TiZnF₆ (R3̄), Ga dopant on a Zn site (Ga(Zn)), on 1 of 4 sublattice sites
functional: HSE06
calculated largest energy gap near the Fermi level: 5.560 eV
calculated gap between the highest occupied and lowest unoccupied levels: 0.049 eV
net spin magnetisation per cell: 1 μB
maximum local spin moment: 0.267 μB

H₂MnPCO₆ (C2/m), Si dopant on a P site (Si(P)), on 1 of 4 sublattice sites
functional: r²SCAN
calculated largest energy gap near the Fermi level: 1.974 eV
calculated gap between the highest occupied and lowest unoccupied levels: 0.000 eV

MnLiBO₃ (P6̄), Pb dopant on a Li site (Pb(Li)), on 1 of 6 sublattice sites
functional: DSH
remark: not the ground state
calculated largest energy gap near the Fermi level: 2.609 eV
calculated gap between the highest occupied and lowest unoccupied levels: 2.609 eV
net spin magnetisation per cell: 29 μB
maximum local spin moment: 4.466 μB

Sn₄HfSSe₉, 2D sheet
functional: HSE06
calculated largest energy gap near the Fermi level: 1.024 eV
calculated gap between the highest occupied and lowest unoccupied levels: 1.024 eV

ordered W₀.₂₅Mo₀.₇₅Se₁.₂₅Te₀.₇₅ (Pm), neutral Se interstitial (Seᵢ), simulation box of 24 atoms
functional: LDA
remark: doubtful: the cell, or its vacuum, may be too small for this result
calculated largest energy gap near the Fermi level: 0.257 eV
calculated gap between the highest occupied and lowest unoccupied levels: 0.257 eV

K2H2VOF5 (C2/c), neutral V vacancy, 44-atom cell
functional: CAM-B3LYP
calculated largest energy gap near the Fermi level: 6.786 eV
calculated gap between the highest occupied and lowest unoccupied levels: 6.786 eV
net spin magnetisation per cell: 3 μB
maximum local spin moment: 0.985 μB

NaSr2TlCl6 (R3)
functional: WC
calculated largest energy gap near the Fermi level: 4.376 eV
calculated gap between the highest occupied and lowest unoccupied levels: 4.376 eV

MoInO₄F (C2/m)
functional: r2SCANh
calculated largest energy gap near the Fermi level: 5.342 eV
calculated gap between the highest occupied and lowest unoccupied levels: 5.342 eV